DFT results

At the LC-ωPBE-D3(BJ)/SMD//B3LYP-D4 level, the aqueous cleavage of the Si-N bond of Si(NHSiH3)2(OH)-NHSiH3 (a cluster model of silicon nitride) by F⁻ with NH4⁺ (3 further explicit waters, etchant at 1 mol/L, its parts already together, an alternative to the lowest path found, associative path) (remark: this method missed its lab check; ωB97M-V's Si-N barriers are far below those from measured etch rates) shows a Gibbs free energy barrier at 25 °C (largest rise from the reactants or any preceding minimum) of 52.0 kJ/mol.